Simulation summary

Calculations on the F penetration TS at CoSi2(111) (Si-terminated) (the most weakly bound atom of an adsorbed layer of 4.0 F atoms/nm² (2 per cell), with the others left on the surface, between its most stable site up to 2.58 Å deep and that 2.58 to 5.16 Å deep) with rev-vdW-DF2 (remark: a whole plane shifted sideways, so it may depend on the slab's size; the saddle leads to a state with a displaced host atom) yield a ν⊥(F) (lower of two modes perpendicular to the path, fixed host) of 251 cm^-1 and a higher of the two F vibrational frequencies perpendicular to the path (host atoms fixed) of 515 cm^-1.